DFT results

Formula & Space group & Case & Method & Remark & Result \\
\hline
MoNbS$_{10}$Ta$_3$ & R3m, rhombohedral & - & mBEEF & - & density of states within about 0.4 eV of the Fermi level 0.521 states/eV per atom \\
Cu$_5$Pt$_7$ & P4mm, tetragonal & Ag substituting for Cu (Ag$_\text{Cu}$) (site 3 of 5), 5% Ag & OFR2 & doubtful & density of states within about 0.4 eV of the Fermi level 1.046 states/eV per atom \\
Cu$_4$NaS$_2$Se$_2$ & P3m1, trigonal & - & r2SCAN & - & density of states within about 0.4 eV of the Fermi level 0.276 states/eV per atom \\
L12 Rh$_3$Ta & - & Ti substituting for Rh (Ti$_\text{Rh}$), 1 in 24 & r²SCAN+SOC & - & density of states within about 0.4 eV of the Fermi level 0.565 states/eV per atom \\
MgO$_4$V$_2$ & I4$_1$/amd, tetragonal & Al substituting for vanadium (Al$_\text{V}$), 1 in 8 & PBEsol & - & density of states within about 0.4 eV of the Fermi level 0.568 states/eV per atom; spin polarisation near the Fermi level 0.99 %; net spin moment of the cell 1.519 μB; largest spin moment on one atom 1.464 μB \\
C$_2$Hf$_5$N$_4$Ti & P$\bar{3}$m1, trigonal & neutral Hf vacancy (V$_\text{Hf}$) (site 2 of 3), 36-atom cell & PBEsol & - & density of states within about 0.4 eV of the Fermi level 0.198 states/eV per atom \\
Ag$_2$NiPd$_3$V$_6$ & C2/m, monoclinic & - & PBEsol & - & density of states within about 0.4 eV of the Fermi level 1.040 states/eV per atom; shear modulus (Hill average) 80.25 GPa; Young's modulus (Hill average) 212.1 GPa; highest zone-centre vibration of the computed cell 275.7 cm⁻¹; energy of mixing from V2PdAg and V2PdNi in the P4/mmm structure 8.246 meV/atom; Poisson's ratio (Hill average) 0.321 \\
CrIr & P$\bar{6}$m2, hexagonal & Pd substituting for Ir (Pd$_\text{Ir}$), 1 in 18 & r2SCAN & - & density of states within about 0.4 eV of the Fermi level 0.914 states/eV per atom \\
LaPdPt$_2$Si$_2$ & C2/m, monoclinic & Al substituting for Pt (Al$_\text{Pt}$), 1 in 8 & r2SCAN & - & density of states within about 0.4 eV of the Fermi level 0.444 states/eV per atom \\
Ti9Sc2Al25 & C2 & far pair & HSE12s & - & density of states within about 0.4 eV of the Fermi level 0.434 states/eV per atom \\
AuIrRhZn$_3$Zr$_3$ & P3, trigonal & - & LDA & - & density of states within about 0.4 eV of the Fermi level 0.603 states/eV per atom \\
CaPd2PAs & I4mm & - & MS1 & - & density of states within about 0.4 eV of the Fermi level 0.397 states/eV per atom \\
Pt$_3$Se$_8$Ta & P$\bar{3}$m1, trigonal & P substituting for Se (P$_\text{Se}$) (site 2 of 4), 1 in 24 & optB88-vdW & - & density of states within about 0.4 eV of the Fermi level 0.307 states/eV per atom \\
Al$_4$CuIrNi$_2$ & Pmm2, orthorhombic & neutral Cu antisite on the Ir site (Cu$_\text{Ir}$) (next to 8 Al, 3 Cu and 3 Ir), 32-atom cell & r2SCAN & - & density of states within about 0.4 eV of the Fermi level 0.311 states/eV per atom \\
La2Pt3AgSi4 & P-4m2 & neutral Si vacancy (site 1 of 3), 40-atom cell & r2SCAN & - & density of states within about 0.4 eV of the Fermi level 0.442 states/eV per atom \\
Au$_2$In$_3$PdSn & P$\bar{1}$, triclinic & - & r2SCAN & - & density of states within about 0.4 eV of the Fermi level 0.334 states/eV per atom \\
L12 CrPt$_3$ & - & Al substituting for Pt (Al$_\text{Pt}$), 1 in 24 & HSE06 & - & density of states within about 0.4 eV of the Fermi level 0.541 states/eV per atom; spin polarisation near the Fermi level 26.44 %; largest spin moment on one atom 3.414 μB \\
AgCd$_3$Pt & Cm, monoclinic & - & WC & - & density of states within about 0.4 eV of the Fermi level 0.279 states/eV per atom \\
C$_2$Hf$_2$NTi & P3m1, trigonal & - & HSEsol & - & density of states within about 0.4 eV of the Fermi level 0.153 states/eV per atom \\
AuMn$_4$N$_2$Ni & P$\bar{6}$m2, hexagonal & Pd substituting for Ni (Pd$_\text{Ni}$), 1 in 4 & OFR2 & - & density of states within about 0.4 eV of the Fermi level 0.597 states/eV per atom; spin polarisation near the Fermi level -21.58 %; net spin moment of the cell 48.37 μB; largest spin moment on one atom 3.177 μB \\
Co$_4$NiSi$_9$W & R3m, rhombohedral & neutral Co vacancy (V$_\text{Co}$) (site 1 of 4), 45-atom cell & HSE06 & - & density of states within about 0.4 eV of the Fermi level 0.253 states/eV per atom \\
Ta2BP & P63/mmc & - & PBEsol & - & density of states within about 0.4 eV of the Fermi level 0.228 states/eV per atom \\
BaCu$_5$P$_2$Pd & P4/mmm, tetragonal & neutral P antisite on the Pd site (P$_\text{Pd}$), 36-atom cell & r2SCAN & - & density of states within about 0.4 eV of the Fermi level 0.366 states/eV per atom \\
CdS$_{12}$Ta$_5$ & P3, trigonal & far pair & r²SCAN-L & - & density of states within about 0.4 eV of the Fermi level 0.349 states/eV per atom \\
CHf$_2$Sn & R$\bar{3}$m, rhombohedral & neutral Hf vacancy (V$_\text{Hf}$), 28-atom cell & HSEsol & - & density of states within about 0.4 eV of the Fermi level 0.269 states/eV per atom \\
IrNi$_3$Sn$_4$Sr$_2$ & P$\bar{4}$m2, tetragonal & - & r²SCAN+rVV10 & - & density of states within about 0.4 eV of the Fermi level 0.572 states/eV per atom \\
AgCo$_4$Nb$_2$W & Pmmm, orthorhombic & - & r2SCAN & - & density of states within about 0.4 eV of the Fermi level 0.872 states/eV per atom \\
Hf$_3$Se$_3$Te$_5$Zr & P3m1, trigonal & neutral Se vacancy (V$_\text{Se}$) (site 1 of 3), 48-atom cell & HSEsol & - & density of states within about 0.4 eV of the Fermi level 0.190 states/eV per atom \\
Co$_2$NiSi$_5$Ti & P3m1, trigonal & Nb substituting for Ti (Nb$_\text{Ti}$), 1 in 4 & HSE12s & - & density of states within about 0.4 eV of the Fermi level 0.274 states/eV per atom \\
C$_3$Ga$_2$N$_3$V$_8$ & P$\bar{3}$m1, trigonal & B substituting for C (B$_\text{C}$) (site 1 of 2), 16.7% B & MS-PBEl & - & density of states within about 0.4 eV of the Fermi level 0.608 states/eV per atom \\
Nb$_6$PdTa & I4/mmm, tetragonal & neutral Pd antisite on the Ta site (Pd$_\text{Ta}$), 32-atom cell & PBEsol & - & density of states within about 0.4 eV of the Fermi level 0.924 states/eV per atom \\
MnFe2Ni3 & P4/mmm & - & r2SCAN & - & density of states within about 0.4 eV of the Fermi level 0.537 states/eV per atom; spin polarisation near the Fermi level -46.90 %; largest spin moment on one atom 3.559 μB \\